{"compound": "the reaction Ru(acac)3* → Ru(CH3C(O)CHC(CH2)O)(acac)2* + H* on Ru(0001) precovered with 7.5 H per nm²", "system": "1.59 nm² cell, acac: acetylacetonate", "method": "r2SCAN+rVV10//rev-vdW-DF2", "remark": "the same calculation in rev-vdW-DF2 missed its lab check on clean surfaces' barriers", "energy barrier for the surface reaction from the adsorbed initial state [eV]": 0.07, "ΔE_TS relative to the clean surface (gas-phase reference for both) [eV]": 0.49}
{"compound": "reaction MoHCp(CO)3* → MoHCp(CO)2* + CO* on Mo(110)", "method": "r2SCAN+rVV10//rev-vdW-DF2", "remark": "the same calculation in rev-vdW-DF2 missed its lab check; it probably has a faster way to split", "energy barrier for the surface reaction from the adsorbed initial state [eV]": 0.01, "apparent activation energy relative to the gas-phase reactant [eV]": -5.97}